HSE06-D3//r2SCAN+rVV10 run on H2S on fluorinated α-Al2O3(1-102), terminal F density 8.2 nm⁻², bridging F density 8.2 nm⁻², molecular adsorbate, areal density 0.82 nm⁻² (remark: not checked against measurements; the surface is metastable, as it has a lower form; a bond of the surface opens) finished: adsorption energy (negative if bound) = -0.42 eV
one-shot HSE06 on r2SCAN+rVV10 orbitals and geometries run on free-standing HfO2 slab (parent phase: polar orthorhombic Pca21, orientation: (010), cation layers: 8), c as the polar axis, lateral cell dimensions optimized, areas of the unrelaxed slab, no adsorbates (remark: this method missed its lab check; the k-mesh can miss a band edge) finished: IP (bulk VBM, average of both sides) = 8.63 eV
RPBE run on rhodium metal (Rh) (Fm-3m), single Rh self-diffusion hop by the vacancy mechanism, migration path of 2.69 Å, initial-to-final site vector (0, 0.5, 0.5) in crystal coordinates (remark: not checked against measurements) finished: migration energy Em = 1.69 eV
DFT (r2SCAN) run on amorphous In-Ga-Zn oxide (In:Ga:Zn = 1:3:6), O atom (bonded to 2 Ga and 1 Zn; to 2 Ga and 2 Zn without the defect; 2.87 Å from the defect) at an O vacancy holding one H (charge -1; as H on metal; the missing O was bonded to 1 In, 1 Ga and 1 Zn; nearest metals Ga at 2.1 Å, Zn at 2.3 Å, Zn at 3.1 Å, In at 3.4 Å and Zn at 3.5 Å) (remark: such values missed their lab check; a learned potential made the glass; it may ionize in a larger cell; metals trap two of the electrons, and in HSE06 such forms are almost never as stable as charge +1) finished: ¹⁷O C_Q = 4.18 MHz, electric field gradient asymmetry parameter = 0.44
ωB97M-V//r2SCAN+rVV10 run on β-Si3N4(0001) surface bearing 6.0 NH2 and 6.0 NH per nm², with adsorbed W(CO)6, molecular adsorbate, areal density 0.67 nm⁻² (remark: not checked against measurements; at best metastable, as a reacted form is lower in r2SCAN+rVV10) finished: adsorption energy (negative if bound) = -0.45 eV
r2SCAN+rVV10 run on HfO2:(V,N) in the polar Pca2₁ phase, 12.5% cation-site V and 6.25% anion-site N, zero external stress, single Hf28V4O60N4 SQS cell, concerted ferroelectric switching via tetragonal geometry (remark: the tetragonal structure is distorted) finished: saddle-point volume per cation site = 33.25 Å^3, calculated bandgap (at the transition state) = 2.18 eV
r2SCAN+rVV10//rev-vdW-DF2 run on W–Br bond scission of WBr* to W* + Br* over W(110) (remark: this method puts whole depositions too far uphill) finished: reaction energy E_rxn, non-interacting separate adsorbates = -0.20 eV
LAK on r2SCAN geometries run on amorphous InGaZnO4 with a low mass density of 5.53 g cm⁻³, H atom (neighbours Ga at 1.66 Å (which has 3 O), Zn at 1.75 Å (3 O); nearest O at 2.65 and 2.68 Å) at an O vacancy holding one H (charge 0; as H on metal; the missing O was bonded to 1 In, 1 Ga and 2 Zn; nearest metals Ga at 1.9 Å, Zn at 2.0 Å, In at 2.2 Å, Zn at 2.7 Å and Ga at 3.5 Å) (remark: a learned potential made the glass; it may ionize in a larger cell; this form is never the stable one in HSE06) finished: Ns↑ − Ns↓ in the atom's PAW sphere = 0.008 electrons
hybrid DFT (HSE06) run on interstitial H in amorphous In-Zn-O with an In/Zn atomic ratio of 2/1, mean over 8 sites with 1 In + 1 Zn around the site, Fermi level at the conduction band minimum, against ½H2 (remark: a learned potential made the glass; not checked against measurements; some of its traps are shallow in r2SCAN, and may ionise in a larger cell) finished: formation energy in charge state -1 (hydride configurations only for charge -1) = 1.45 eV
transition-state theory on PBEsol with r2SCAN+rVV10's prefactor run on single Pt adatom at a close-packed step on the Mo(110) surface (remark: the same calculation in r2SCAN+rVV10 missed its lab check on barriers) finished: terrace hopping rate per path at 25 °C = 51 s⁻¹, terrace hopping rate per path at 100 °C = 6000 s⁻¹, terrace hopping rate per path at 250 °C = 1.4e+06 s⁻¹, terrace hopping rate per path at 400 °C = 2.8e+07 s⁻¹
transition-state theory on optB88-vdW//r2SCAN+rVV10 run on TiN(111), with a full layer of O in the places of the next N, and H on one O in three, reaction O-H* + WF6 → O-WF5* + HF, 0.93 nm² cell, gas at 10 Pa (remark: r2SCAN+rVV10 missed its lab check on sticking probabilities) finished: log10(k_rev/s⁻¹) at 250 °C = 8.1, log10 of the reactive sticking coefficient at 250 °C = -2.7
r2SCAN on r2SCAN+rVV10 geometries run on amorphous SiO2 with 4.1 OH per nm², reacted Al(NMe2)3 (turned into C6H20AlN3 (with H2 from the slab, on O)), coverage 0.69 per nm² (remark: one small patch, and a learned potential made the glass; the surface is metastable, as it has a lower form; other products may be lower) finished: change in vacuum level on adsorption (after minus before) = -0.78 eV
DFT (r2SCAN) run on gallium nitride (GaN) (P63mc), Zr substituting for Ga at the I1 intrinsic stacking fault on (0001), net charge +1 e (remark: not checked against measurements) finished: dopant segregation energy at the site closest to the fault plane, taken from the side of the polar fault with the lower dopant energy, negative values meaning segregation is favored = 0.034 eV, minimum segregation energy over sites near the planar fault, for the side of the polar fault on which the defect has the lower energy, negative if bound to the fault = 0.006 eV
r2SCAN-D4//ωB97X-D3(BJ) run on dissociative electron attachment to gas-phase SiH3(NSi2H6) yielding SiH2(NSi2H6)⁻ + H (remark: not checked against measurements) finished: reaction threshold energy from thermochemistry at 0 K = 2.07 eV
ωB97M-V without VV10//ωB97X-D3(BJ) run on gaseous Si(OH), name: hydroxosilicon finished: molecular dipole moment = 1.38 D
LC-ωPBE-D3(BJ)/SMD//B3LYP-D4 with no outer waters run on aqueous conversion of [Cu(C3H5O3)(H2O)4]⁺ (octahedral, doublet, ligand bound by 1 alcohol OH and 1 carboxyl O, protonated at coordinated alcohol O) to [Cu(C3H5O3)(H2O)3]⁺ (square pyramidal, doublet, ligand bound by 1 alcohol OH and 1 carboxyl O, protonated at coordinated alcohol O), balanced by liquid water; ligand, in any protonation state: L-lactate (remark: not checked against measurements) finished: ΔG° at 25 °C = -4.7 kJ mol⁻¹
r2SCAN+rVV10 run on Pt(MeCp)Me3 adsorbed on bare MgO(100), coverage 0.71 per nm², intact (remark: not checked against measurements) finished: adsorption energy (negative if bound) = -0.73 eV
ωB97M-V/SMD//B3LYP-D4 run on the transition state in the aqueous cleavage of the Si-O bond of Si(CH3)3-OSiH3 (a cluster model of a low-k organosilicate) by HF with H3O⁺, 3 further explicit waters, etchant at 1 mol/L, its parts already together, direct path with no adduct; at this point: Si-F forms, Si-O breaks and 3 H transfers finished: Wiberg bond index (WBI) for the Si-O bond to the departing group = 0.42, q_IAO(central Si) = 1.53 e, IAO charge on the leaving O = -0.85 e, WBI(Si–F, forming) = 0.20
PBE0-D3(BJ) run on gaseous BH2(NHtBu) finished: μ = 2.12 D, orbital energy of the HOMO = -7.78 eV, calculated E_gap (HOMO-LUMO) = 7.53 eV, ZPVE = 423.3 kJ mol⁻¹, standard-state entropy at 298 K = 347 J/(mol K), harmonic wavenumber of the strongest infrared band = 2577 1/cm
RPBE run on CuAl (C2/m), Ru_Cu center, Cu(4i) site with dNN = 2.38 Å (to Al), cell angle β = 125° (remark: not checked against measurements) finished: formation energy above that of the most favorable Ru site, at the Cu-rich extreme where the formation energy of a native defect falls to zero = 0.04 eV, formation energy above that of the most favorable Ru site, at the Al-rich extreme where the formation energy of a native defect falls to zero = 0.04 eV, relative formation energy of Ru (most stable site = 0) at chemical potentials midway between the two limits = 0.04 eV
ωB97X-D3(BJ) run on the transition state of the gas-phase silylation Ir(acac)(CO)2 + SiHCl3 → Ir(SiCl3)(CO)2 + Hacac, singlet path, step 2 of 2; Hacac: acetylacetone (enol), acac: acetylacetonate finished: absolute value of the imaginary frequency = 162 1/cm, length of the additional Ir-H bond between the two reactants = 1.53 Å, Ir-H Mayer bond order (extra bond between the reactants) = 0.87, Hirshfeld partial charge summed over the first reactant's atoms = 0.09 e
HSE06-D3(BJ)//r2SCAN+rVV10 run on GaAs(110), with one OH on each top Ga and one H on each top As, etch step *Ga + *AsH2 + HF(g) → *Ga-F + AsH3(g) (HF turning AsH2 into AsH3; once the site has reacted with 1 HF), 1.35 nm² slab cell (remark: not checked against measurements; a surface atom is also pulled from its site; the surface is metastable, as it has a lower form) finished: energy of reaction between the separated reactants and the separated products = 0.09 eV, energy of the adsorbed product state with respect to the separated reactants = 0.34 eV
PBEsol on HSE06 geometries run on wurtzite zinc oxide (P63mc), Cu_Zn–N_O center, charge +2, spin 1, about Cs symmetry, nucleus: Cu with 2 O at 1.85 Å and 1 N at 1.87 Å, part of the defect, 1.87 Å from the atom with the most spin (remark: transition-metal guests' couplings missed their lab check; the orbital term is left out, and may be large) finished: axial hyperfine parameter b of copper-63 (A∥ = a_iso + 2b) = -81.3 MHz
CCSD(T)//ωB97X-D3(BJ) run on gas-phase ion-pair formation e⁻ + InCl(NMe3) → In(NMe3)⁺ + Cl⁻ + e⁻ (remark: not checked against measurements) finished: reaction threshold energy from thermochemistry at 0 K = 5.78 eV
r2SCAN ΔSCF on r2SCAN+rVV10 geometries run on Ru(0001)-p(2×2)-O (θ = 1/4, hcp sites), N atom (bonded to 2 H, and to 2 Ru of the surface) of intact adsorbed NH2, coverage = 0.99/nm2 (remark: not checked against measurements) finished: ΔEB(N 1s) relative to N bound to 3 H in NH3(g), with the adsorbate-free work function φ added to the Fermi-referenced EB = -2.42 eV, initial-state N 1s binding energy shift (vs. N bound to 3 H in gaseous NH3, work function of the adsorbate-free surface added) = 2.28 eV, N 1s binding-energy shift due to final-state effects, relative to nitrogen bonded to 3 hydrogen atoms in gaseous NH3, after adding the work function of the surface without adsorbates = -4.70 eV
r2SCAN+rVV10 run on vacuum-separated Hf0.5Zr0.5O2 (101) slab containing 5 cation planes and constructed from the tetragonal structure (space group P42/nmc), indexing cell: 3.6 × 3.6 × 5.2 Å, cation order: alternating Hf/Zr planes, surface cell: 2×1, adsorbates: none (remark: the same calculation in HSE06 missed its lab check; the k-mesh can miss a band edge) finished: IP (bulk VBM, average of both sides) = 7.64 eV
DFT (r2SCAN) run on amorphous In-Ga-Zn oxide (In:Ga:Zn = 2:1:1), O atom (bonded to 1 In and 2 Ga; 2.78 Å from the defect) at an O vacancy (charge +2; the missing O was bonded to 3 In; nearest metals In at 2.2 Å, In at 2.5 Å, Ga at 2.7 Å, Zn at 2.7 Å and Zn at 2.8 Å) (remark: not checked against measurements; a learned potential made the glass; includes a lasting rearrangement of the glass; without the cell's charged background, about 0.2 eV higher per unit of positive charge; with the core hole its sign may differ) finished: initial-state O 1s core-level binding energy shift relative to the O average in the defect-free film = 0.21 eV, initial-state O 1s core-level shift (CLS) from the same atom's binding energy in the pristine structure = 0.35 eV
DD-PBE0 on HSE06 geometries run on zinc-blende SiGe (F-43m), vacancy of Ge next to a vacancy of Si, an ordered alloy, charge -1, spin 1/2, about C1 symmetry, nucleus: Si with 3 Ge at 2.40 to 2.51 Å, 5.75 Å from the atom with the most spin (remark: the ground state is unsure; sensitive to the k-mesh; rough, as it's sensitive to the k-mesh; the isotropic part lacks core polarization) finished: isotropic hyperfine interaction with the ²⁹Si nucleus = 32.3 MHz, A_dip(²⁹Si) (A∥ = A_iso + 2A_dip) = 2.81 MHz
HSE06 on r2SCAN geometries run on interstitial Zn in organosilicate glass (SiCOH) where methyl groups number one-third of the Si atoms, mean over the most stable site of each cell (remark: not checked against measurements; the glass is a bond-switching model) finished: (2+/0) CTL above the VBM = 2.76 eV
DFT (PBEsol) run on Sc-doped wurtzite AlN with Sc on 33.3% of cation sites, (0001) film, in-plane biaxial strain -3%, a single quasi-random Al32Sc16N48 configuration (remark: the same calculation in r2SCAN+rVV10 missed its lab check) finished: ε∞,⊥ = 5.38, electronic contribution-only relative permittivity ε∞,33, 3 ∥ c = 5.63
ωB97M-V//ωB97X-D3(BJ) run on gas-phase dissociation SbH2(iPr)⁺ → SbH2⁺ + iPr (remark: not checked against measurements) finished: E_diss at 0 K = 2.39 eV
PBEsol on r2SCAN geometries run on carbon (C) (Fd-3m), 1/2[1-10](111) slip, shuffle plane, n-type with a carrier density of 2×10²⁰ cm⁻³ (remark: not checked against measurements) finished: unstable SFE with out-of-plane relaxation only = 9398 mJ/m²